First-principles data

Crystal & Symmetry & Theory & Ratio of absorption cross-section to particle volume for a small sphere suspended in water at wavelengths of 400 to 700 nm [μm²/μm³] & Ratio of absorption cross-section to particle volume for a small sphere suspended in water at wavelengths of 700 to 1350 nm [μm²/μm³] \\
\hline
chromium aluminum carbide & R3m & r²SCAN & 11 & 4.9 \\
Au2 Er2 Sn1 & P4_2/mnm & r²SCAN & 16 & 3.8 \\
EuOI & P4/nmm & r2SCAN+rVV10 & 2.2 & 6.3 \\
Y2Ru2Ir3B4 & Fmmm & r²SCAN & 14 & 6.0 \\
Ir1 Pd3 Y4 & Pmm2 & r²SCAN & 18 & 6.5 \\
Ga9 Ho3 Pt2 & Immm & r²SCAN & 12 & 4.3 \\
Ag8 Al1 Mg2 & Immm & r²SCAN & 23 & 1.5 \\
Co2 La1 Si2 Sr1 & P4mm & r²SCAN & 22 & 6.9 \\
Ga6 Ir1 Sr2 & P-3m1 & r²SCAN & 18 & 3.4 \\
Ba2Ag4GeSb3 & P-4m2 & r2SCAN+rVV10 & 16 & 9.7 \\
Nb5B2S2 & Cmce & r²SCAN & 12 & 5.2 \\
DyCo4B & P6/mmm & r²SCAN & 15 & 4.1 \\
Ir1 Pt1 Rh2 & Pmmm & r²SCAN & 6.7 & 1.4 \\
Ge1 Si1 V6 & Pm-3 & r²SCAN & 10 & 3.8 \\
Ba1 Ge2 Sr1 Zn2 & P-3m1 & r²SCAN & 15 & 3.3 \\
Ag1 Al1 Au4 Sc2 & R-3m & r²SCAN & 28 & 2.9 \\